{"formula": "SnBiSbTe₄", "sg": "#10", "xc": "r²SCAN+rVV10", "a [Å]": 7.592, "lattice parameter b [Å]": 4.370, "lattice parameter c [Å]": 14.30, "theoretical density [g/cm^3]": 6.822, "average nearest-neighbor distance [Å]": 3.061, "conventional unit cell angle β [degrees]": 100.1}